Formula; Symmetry; Case; Theory; Remark; Result
CuZn2WO6; P1; -; r2SCAN and HSE06; signs depend on the cell's orientation; "piezoelectric constant e31 -0.13 C m⁻²; piezoelectric constant e32 0.47 C m⁻²; piezoelectric constant e33 -0.03 C m⁻²; piezoelectric constant e34 -0.51 C m⁻²; piezoelectric constant e35 0.02 C m⁻²; piezoelectric constant e36 -0.55 C m⁻²"
cubic Bi₁₂SiO₂₀; #197; -; r2SCAN; -; "average on-site IFC (Bi) 223 N/m; average on-site IFC (Si) 638 N/m; average on-site IFC (O) 166 N/m"
V3Zn2N; P4132; holes; r2SCAN+SOC; The undoped crystal's own electrons and holes change the coefficient by 10 μV/K or more up to 10²¹ per cm³ at 300 K, up to 10²¹ at 600 K and up to 10²¹ at 900 K, and the second set's often at heavier doping and lower temperature too. Those values, of which some even have their sign reversed, hang on the overlap, and on giving electrons and holes the same relaxation time. r2SCAN can close a real gap. HSE06 gives these bands no gap; "max. power factor/τ (T = 300 K) 0.15 ×10¹⁰ W/(m K² s); max. power factor/τ (T = 600 K) 0.45 ×10¹⁰ W/(m K² s); max. power factor/τ (T = 900 K) 2.3 ×10¹⁰ W/(m K² s)"
CaCl2·6H2O; P321; electrons; HSE06+SOC; -; "Seebeck coefficient at 300 K and a carrier concentration of 1e+18 cm⁻³ -393 μV/K; Seebeck coefficient at 300 K and a carrier concentration of 1e+19 cm⁻³ -203 μV/K; Seebeck coefficient at 300 K and a carrier concentration of 1e+20 cm⁻³ -64 μV/K"